DFT results

[DFT-r2SCAN] La₂Rh (Fm-3m, #225): wavenumber of the lowest-lying optical phonon at the Brillouin zone centre (negative if imaginary) = 75.90 cm⁻¹
[DFT-HSE06] NiSiY (P4/nmm, #129): bulk modulus K = 103 GPa
[DFT-PBEsol] NbO₆ScSr₂ (C2/m, #12): calculated minimum direct energy gap = 3.092 eV
[DFT (LDA)] In₂N₅Sc₃ (I4/mmm, #139) (remark: without LO-TO splitting): highest optical phonon frequency at Γ = 625 cm⁻¹
[DFT-r2SCAN] MgGeP2 (I-42d): wavenumber of the lowest-lying optical phonon at the Brillouin zone centre (negative if imaginary) = 114.8 cm⁻¹, average ε_∞ = 8.383, long-wavelength index of refraction (isotropic average) = 2.895
[PET-MAD-S 1.6 (machine-learned potential)] CdMg₄S₄Se (R3m, #160): C44 = 16.17 GPa, Poisson's ratio (Voigt–Reuss–Hill average) = 0.352, isotropic aggregate V_P = 5.262 km s⁻¹, polycrystalline transverse sound velocity = 2.512 km s⁻¹, Debye temperature derived from elastic moduli = 292.1 K
[HSE03] LaLiMgPd₂ (F222, #22): calculated energy gap = 0.00 eV
[DFT-PBEsol] AgPtTi₄ (P4/mmm, #123) (remark: without LO-TO splitting): highest optical phonon frequency at Γ = 318 cm⁻¹
[MACE-MPA-0 (machine-learned potential)] CdGa (P-6m2, #187): average volume per atom = 21.5 Å³/atom
[DD-PBE0] K₂Pb₂Se₃ (C2/m, #12): calculated energy gap = 2.03 eV
[DFT-HSE06] GaKO₂ (Pna2₁, #33), cell parameters taken from KAlO₂ (remark: without LO-TO splitting): highest optical phonon frequency at Γ = 834 cm⁻¹
[DFT (LDA)] CoGeIrMn (F-43m, #216), pressurized to 3 GPa: net magnetic moment μ = 1.26 Bohr magnetons per atom
[DFT-PBEsol] AgBO₂ (I-42d, #122) (remark: doubtful): hole effective mass (harmonic mean over directions) = 2.343 m0
[PET-OMAD-S (machine-learned potential)] GeHfS (P4/nmm, #129) (remark: without LO-TO splitting): highest optical phonon frequency at Γ = 294 cm⁻¹
[AM05] La₂Zn (P4/mmm, #123): calculated energy gap = 0.00 eV
[DFT-HSE06] AuRu₂Ti₃ (P4/mmm, #123): density of states within about 0.2 eV of the Fermi energy = 0.433 states/eV per atom
[DFT-r2SCAN] Be₃S₄Te₂Zn₃ (P3m1, #156): average volume per atom = 19.7 Å³/atom
[MS-B86bl] CaGaNiSr (R3m, #160) (remark: doubtful: it includes the strain energy of another functional's geometry): E_f = -0.27 eV per atom
[DFT-PBEsol] Cl₆Cs₂Pd (Fm-3m, #225): bulk modulus K = 12 GPa
[DFT-PBEsol] AuY₂Zn (P4/mmm, #123): E_f = -0.62 eV per atom
[BEEF-vdW] Ag₂Tl (Cm, #8): average volume per atom = 23.3 Å³/atom
[DFT-PBEsol] BiGaS₂ (P2/c, #13): mean distance d_avg of the 6 nearest atoms from the Ga site = 2.439 Å
[DFT-PBEsol] Sc6Pd3LiAg2 (Immm): average volume per atom = 18.2 Å³/atom
[vdW-DF-C09] TiCu2 (P4/nmm): density of states within about 0.2 eV of the Fermi energy = 0.496 states/eV per atom
[r2SCAN+SOC] Si₄TiZr₃ (Pm, #6): E_f = -0.92 eV per atom
[DFT-HSE06] Li₃PTe₄ (I-43m, #217): density of states within about 0.2 eV of the Fermi energy = 0.045 states/eV per atom
[DFT-r2SCAN] Br₄RaSr (R-3m, #166), (0001)-plane biaxial strain: +3%: strain energy E_s = 6.391 meV atom⁻¹, average in-plane normal stress (+ tensile, − compressive) = 0.894 GPa
[PET-MAD-S 1.6 (machine-learned potential)] Cl₄Rb₂Zn (I4/mmm, #139) (remark: without LO-TO splitting): highest optical phonon frequency at Γ = 222 cm⁻¹
[DFT-PBEsol] AlGa (R-3m, #166), cell parameters taken from MgGa: resistivity ρ at 300 K = 11.8 uOhm cm
[DFT-r2SCAN] Al₂GaIn₃Sb₆ (Cm, #8): mean nearest-neighbour (NN) distance of gallium for a coordination number of 4 = 2.674 Å, mean nearest-neighbour (NN) distance of indium for a coordination number of 4 = 2.821 Å
[MACE-MPA-0 (machine-learned potential)] Cu₂GePt₃ (Cmmm, #65) (remark: without LO-TO splitting): highest optical phonon frequency at Γ = 197 cm⁻¹
[HISS] AlB₄Zr (Pmma, #51), (2,2) superlattice: calculated energy gap = 0.00 eV